DFT results

Compound, Space group, Case, Functional, Remark, Quadrupole coupling eQVzz/h of ¹⁷O [MHz], Net spin on the atom (in its Voronoi cell) [electrons]
alpha-quartz SiO2, -, "Mg at the Si position complexed with P at the Si position, charge 0, spin 1/2, about C1 symmetry, nucleus: O with 1 Si at 1.56 Å and 1 Mg at 1.83 Å, 3.05 Å from the atom with the most spin", r2SCAN on HSE06 geometries, "HSE06, which gave the structure, may spread the hole too far", -1.85, 0.078
monoclinic HfO2, P21/c, "C at the O position complexed with interstitial H, charge 0, spin 1/2, on the O site with 3 Hf at a mean 2.08 Å, about C1 symmetry, nucleus: O with 3 Hf at 2.05 to 2.13 Å, 2.86 Å from the atom with the most spin", r2SCAN on HSE06 geometries, this charge is never the stable one, -0.64, 0.036